Simulation summary

Formula  Symmetry  experimental value  Theory  Remark  Net moment [μB/atom]
rhombohedral FeCrS$_{3}$ (iron chromium sulfide)  R3c  -  r2SCAN  -  0.00
orthorhombic ZrTi$_{2}$Be$_{2}$B$_{2}$ (zirconium titanium beryllium boride)  Cmmm  -  r2SCAN  -  0.00
cubic Cs$_{2}$HgPdCl$_{6}$ (cesium mercury palladium chloride)  Fm$\bar{3}$m  -  r2SCAN  -  0.00
hexagonal Zr$_{5}$RuSb$_{3}$ (zirconium ruthenium antimonide)  P6$_{3}$/mcm  -  PBE  -  0.00
AlB2-type Ga$_{2}$Ba  -  -  PBE  -  0.00
tetragonal NaAlC (sodium aluminum carbide)  P4/nmm  -  r2SCAN  -  0.00
LuMn2B2  I4/mmm  -  PBE  -  0.00
hexagonal rubidium iodide (RbI)  P6$_{3}$/mmc  -  r2SCAN  -  0.00
NaAgThS3  C2/m  -  r2SCAN+rVV10  -  0.00
tetragonal caesium tetrachlorogallate (CsGaCl$_{4}$)  I4$_{1}$/a  -  r2SCAN+rVV10  -  0.00
tetragonal CsTlTe$_{2}$ (cesium thallium telluride)  I4/mcm  -  r2SCAN+rVV10  -  0.00
rhombohedral Ni$_{3}$Mg$_{2}$GeO$_{8}$  R3m  -  r2SCAN  the magnetic order is undecided  0.29
MnCr2TiS6  P-31m  -  r2SCAN+rVV10  -  0.00
rhombohedral CoCrO$_{3}$ (cobalt chromium oxide)  R$\bar{3}$  -  PBE  -  0.00
CsBa3GeCl3  Pm-3m  -  r2SCAN  -  0.00
tetragonal Na$_{2}$TiO$_{3}$ (sodium titanium oxide)  I4$_{1}$22  -  r2SCAN  -  0.00
monoclinic CuZnFe$_{4}$O$_{8}$ (copper zinc iron oxide)  Cm  Cu0.5Zn0.5Fe2O4 (alloy, Fd-3m): saturation moment per atom 0.671 μB  r2SCAN+U  -  0.79
cubic WOs$_{2}$Be intermetallic  Fm$\bar{3}$m  -  r2SCAN  -  0.00
monoclinic LiSi$_{2}$N$_{3}$  Cc  -  r2SCAN  -  0.00
Mg4(CN2)N2  P2/m  -  r2SCAN  -  0.00
Hf2TiN4  Fd-3m  -  r2SCAN  -  0.00
monoclinic LaCr$_{12}$B$_{6}$ (lanthanum chromium boride)  C2/m  -  r2SCAN  -  0.00
cubic Mn$_{2}$CoPt intermetallic  Fm$\bar{3}$m  -  r2SCAN  -  2.27
monoclinic RbNaBe$_{2}$F$_{6}$ (rubidium sodium beryllium fluoride)  P2$_{1}$  -  PBEsol  -  0.00
rhombohedral LiMnF$_{3}$ (lithium manganese fluoride)  R3c  -  PBE  -  0.00
tetragonal MnFe$_{2}$ZrTe$_{2}$ (manganese iron zirconium telluride)  P$\bar{4}$m2  -  PBE  -  0.50
tetragonal Rb$_{7}$Ni$_{2}$F$_{11}$ (rubidium nickel fluoride)  I4/mmm  -  r2SCAN+U  -  0.00
Li5Ni13O18  C2/m  -  r2SCAN+U  the magnetic order is undecided  0.14
Tl2AgCuF6  Fm-3m  -  HSE06+D3  -  0.00
orthorhombic Ti$_{3}$CuN (titanium copper nitride)  Cmcm  -  PBEsol  -  0.00
monoclinic BaTeO$_{2}$  C2/m  -  HSEsol  -  0.00
trigonal BaCaAg$_{2}$Bi$_{2}$ intermetallic  P$\bar{3}$m1  -  HSE06+D3  -  0.00